DFT results

bare W(110), surface W atom (bonded to 10 W, and to N of the adsorbate; 0.2 Å above the adsorbate-free surface's top heavy atom; one of 3 alike) beside intact adsorbed Hf(NEtMe)4, coverage 0.67 per nm² by r2SCAN ΔSCF on r2SCAN+rVV10 geometries (remark: its lab check passed, but had no case like this) -> binding energy of the W 4f7/2 photoemission line (zero at the Fermi level, calibrated using one measured line) 31.29 eV, W 4f7/2 relative binding energy (substrate line set to zero) -0.10 eV, W 4f7/2 XPS shift due to initial-state effects, measured from the substrate's own peak 0.03 eV, W 4f7/2 core-level shift from the substrate line (final-state part only) -0.13 eV